## NaAuS2 (No. 141)
GGA-PBE results
average DOS within approximately ±0.2 eV of the Fermi level: 0.276 states/eV per atom